Computed values

thermal ALD of Ru on Ru(10-11) from Ru(C2H5)Cp(CO)2, then O2, doses: 10 Pa for 2 s then 100 Pa for 10 s, with 5 s purges / a mean-field microkinetic model on RPBE//rev-vdW-DF2 (worse than guessing on published processes) (remark: this model missed its lab check; the model has no sink for the precursor's carbon, so any that stays limits growth; saturation is unsure, as dense layers rebuild the surface; self-limited growth) / net per-cycle Ru growth at 200 °C 0.65 atoms/nm² / net per-cycle Ru growth at 300 °C 0.53 atoms/nm² / net per-cycle Ru growth at 400 °C 0.16 atoms/nm²